Simulation summary

According to GGA-PBEsol, rhombohedral TiVMo2O6 (R3) ((0001) in-plane biaxial strain of +3.6%) (remark: doubtful: it relaxed to a cell whose proportions differ from the given one's by over 8%; without LO-TO splitting) has a highest zone-center phonon of 589 cm⁻¹.
According to r²SCAN+D3(BJ), rhombohedral LaBr2 (R3m) (remark: without LO-TO splitting) has a highest zone-center phonon of 183 cm⁻¹.
According to LDA, tetragonal Cs3RbS2 (P-4m2) (at 1.5 GPa) has a mean electronic relative permittivity of 3.698, a long-wavelength refractive index (mean over directions) of 1.923 and a birefringence (extraordinary less ordinary index) of -0.001.
At the GGA-PBEsol level, tetragonal TaRu5Si4 (P4/mmm) ((110) in-plane biaxial strain of +0.75%) (remark: without LO-TO splitting) shows a highest zone-center phonon of 451 cm⁻¹.
According to LDA, MoTaS2Se2 (P-6m2) has a density of states within about 0.2 eV of the Fermi level of 0.508 states/eV per atom.
At the GGA-PBEsol level, rhombohedral Rb4KH5 (R-3m) shows a volume of 25.2 Å³ per atom.
According to PET-MAD-S 1.6 (machine-learned potential), cubic TiTaWCu (F-43m) has a lowest optical phonon at the zone centre (negative if imaginary) of 168.1 cm⁻¹.
At the HSE06 level, trigonal CaScCu2Si2 (P-3m1) shows a lowest optical phonon at the zone centre (negative if imaginary) of 75.03 cm⁻¹.